DFT results

GaN (gallium mononitride), (B_Ga + Ca_Ga) complex, charge 0, spin 1/2, about Cs symmetry, nucleus: Ca with 4 N at 2.22 to 2.29 Å, part of the defect, 3.14 Å from the atom with the most spin
functional: DD-PBE0 on HSE06 geometries
C_Q(⁴³Ca): -1.74 MHz
spin density integrated over the atom's Voronoi cell: 0.000 electrons

monoclinic hafnium(IV) oxide, Ca_Hf, charge -1, spin 1/2, about C1 symmetry, nucleus: Ca with 7 O at 2.20 to 2.41 Å, part of the defect, 2.28 Å from the atom with the most spin
functional: HSE06
remark: this charge is never the stable one
C_Q(⁴³Ca): -1.74 MHz
η: 0.49
spin density integrated over the atom's Voronoi cell: -0.002 electrons
l = 0 projected spin population in the atom's PAW sphere: -0.001 electrons
atomic d spin population ρ_d (PAW sphere): -0.002 electrons

alpha-aluminum(III) oxide, (Ca_Al + Hf_Al) complex, charge +1, spin 1/2, about C1 symmetry, nucleus: Ca with 6 O at 2.06 to 2.41 Å, part of the defect, 4.07 Å from the atom with the most spin
functional: r2SCAN on HSE06 geometries
C_Q(⁴³Ca): -5.81 MHz
spin density integrated over the atom's Voronoi cell: 0.016 electrons